Calculated properties

compound, symmetry, case, theory, remark, M_tot per cell [Bohr magnetons], max. atomic spin moment m_s [Bohr magnetons]
beta-InSe, No. 194, "Sb dopant on a Se site, 1 in 16", PBE+D3(BJ), "doubtful: the moment doesn't fit the electron count, so bands are partly filled on this k-mesh", 0.595, 0.063
ordered GaSe0.625S0.375, No. 156, "Zn dopant on a Ga site (site 7 of 8), 1 in 24", LDA, doubtful, 0.000, 0.000
HgMnTe2, No. 115, "Al dopant on a Hg site, 1 in 8", GGA-PBE, doubtful, 0.003, 4.076
Ca2NH, P-3m1, "O substituting for N, 1 in 9", RPBE+D3, -, 1, 0.013
Cd6SSe3Te2, No. 156, "P dopant on a Te site (site 2 of 2), 1 in 6", GGA-PBEsol, doubtful, 0.195, 0.024
Ag2O, No. 134, "Pt dopant on an Ag site, under -0.8% of biaxial strain in the (001) plane, 1 in 16", GGA-PBEsol, doubtful, 0.416, 0.207
strontiofluorite (SrF2), -, "neutral native F interstitial, 24-atom cell", GGA-PBEsol, -, 1, 0.330
InAlS3, No. 161, "Cd dopant on an In site, 1 in 6", GGA-PBEsol, "doubtful: the moment doesn't fit the electron count, so bands are partly filled on this k-mesh", 0.704, 0.089
MnTiO3-I, -, "Sb dopant on a Ti site, 1 in 8", GGA-PBE, -, 1, 4.327
LaLuTa2O8, No. 5, "Hf dopant on a Ta site (site 1 of 2), 1 in 4", r²SCAN, -, 1, 0.204
β-Si3N4, -, "Sb dopant on a Si site, 1 in 18", GGA-PBE, -, 1, 0.283
ordered Mg0.5Zn0.5Se, No. 186, "neutral Mg-site vacancy, 32-atom cell", GGA-PBE, "doubtful: the moment doesn't fit the electron count, so bands are partly filled on this k-mesh", 1.879, 0.234